2H-WSe₂, In at the W position
functional: r2SCAN+rVV10
distance between In and its nearest neighbor Se in the 0 charge state: 2.65 Å
magnitude of the In displacement from its lattice site for defect charge 0: 0.10 Å
distance between In and its nearest neighbor Se in the -2 charge state: 2.63 Å
magnitude of the In displacement from its lattice site for defect charge -2: 0.10 Å

As₂Se₃ in No. 12, In at the As position, 4i Wyckoff site, 6 Se neighbours, mean distance 2.68 Å
functional: HSE06
remark: this charge state isn't settled
distance between In and its nearest neighbor Se in the 0 charge state: 2.68 Å
magnitude of the In displacement from its lattice site for defect charge 0: 0.06 Å
distance between In and its nearest neighbor Se in the -2 charge state: 2.71 Å
magnitude of the In displacement from its lattice site for defect charge -2: 0.26 Å